Computed values

HSE06-D3//r2SCAN+rVV10 run on EtSH adsorbed on bare α-quartz SiO2(0001), closed by siloxane bridges, adsorbed as the whole molecule, 0.70 per square nanometre (remark: not checked against measurements) finished: adsorption energy (negative if bound) = -0.37 eV
r²SCAN run on hafnium zirconium oxide HfZrO4 in Pc, V_Hf-H_i pair, ferroelectric orthorhombic phase with alternating (001) planes of Hf and Zr, q = -1 finished: Bader charge of Hf (one atom 3.7 Å from the defect's centre) = 2.65 e, Bader charge of O (one atom 3.7 Å from the defect's centre) = -1.34 e, Bader charge of O (one atom 3.8 Å from the defect's centre) = -1.34 e, Bader charge of Hf (one atom 3.8 Å from the defect's centre) = 2.61 e, Bader charge of Zr (one atom 4.0 Å from the defect's centre) = 2.68 e
ωB97M-V//ωB97X-D3(BJ) run on gas-phase reaction SnFI3⁻ → SnI3 + F⁻ (remark: not checked against measurements) finished: dissociation energy at 0 K = 3.88 eV
r2SCAN+rVV10 run on P-doped silica glass (PSG, atomic P/Si = 1/8, Si32P4O74 supercell), reaction P-O + NH3 → P-NH2 + H-O of one molecule with one P-O bond, local geometry of one site selected for a low transition state: P–O 1.58 Å, P–O–P 132°, 4 O nearest neighbours at the attacked P, 2 P at the leaving O (remark: this method missed its lab check on reaction energies; the glass is a bond-switching model) finished: free energy of reaction (each gas at 1 bar, 25 °C) = 0.35 eV, free energy of reaction (each gas at 1 bar, 400 °C) = 0.96 eV, free energy of reaction (each gas at 1 bar, 900 °C) = 1.72 eV
ωB97M-V//ωB97X-D3(BJ) run on gas-phase abstraction Ru(cymene)(tmm) + OH → Ru(cyclo[C(CH(CH2)(CH3))CHCHC(CH3)CHCH])(tmm) + H2O, cymene: p-cymene, tmm: trimethylenemethane (remark: this method missed its lab check on activation energies) finished: activation enthalpy at 298 K (from separated reactants, doublet path) = -5.9 kJ/mol
HSE run on free-standing monolayer PdSe2 (pentagonal) (remark: such values missed their lab check) finished: valence band maximum relative to the vacuum level = -5.97 eV
HSE run on α-Si3N4, point defect Ta_i (remark: a lower state may be missing; a charge may not be stable; a further charge may be stable; the carriers may be the host's own; this method missed its lab check) finished: lowest stable charge = -5 e
HSE run on monoclinic ZrO2, V_O-H_i pair, charge-state-specific ground-state geometry (remark: the supercell may bias an open shell's anisotropy; not checked against measurements) finished: lowest principal value of the elastic dipole (positive if it expands the crystal) (charge -2, Fermi level at the valence band top) = -6.6 eV, middle principal value of the elastic dipole (positive if it expands the crystal) (charge -2, Fermi level at the valence band top) = 2.4 eV, highest principal value of the elastic dipole (positive if it expands the crystal) (charge -2, Fermi level at the valence band top) = 10.6 eV